{"formula": "gas-phase reaction SiI3OCH(CH2N(CH3)2)(CH3) → SiI3OC(CH2)(CH3) + HN(CH3)2", "xc": "ωB97M-V//PBE0-D3(BJ)", "remark": "not checked against measurements", "Δ_rH(298 K) [kJ/mol]": 80.2}
{"formula": "the gas-phase reaction Zr(CH3)2Cp2 → Zr(CH3)2Cp + Cp", "xc": "optB88-vdW//PBE0-D3(BJ)", "remark": "not checked against measurements", "Δ_rH(298 K) [kJ/mol]": 413.5}
{"formula": "gas-phase ligand exchange between MoF₅ and Si₂H₆ to form MoHF₄ and SiH₃SiH₂F", "xc": "PW6B95-D3(BJ)//ωB97X-D3(BJ)", "remark": "not checked against measurements", "Δ_rH(298 K) [kJ/mol]": -27.4}
{"formula": "the gas-phase addition WO2Cl2 + CH3OH → WO(CH3O)(OH)Cl2", "xc": "PBE0-D3(BJ)//ωB97X-D3(BJ)", "remark": "not checked against measurements", "Δ_rH(298 K) [kJ/mol]": -69.9}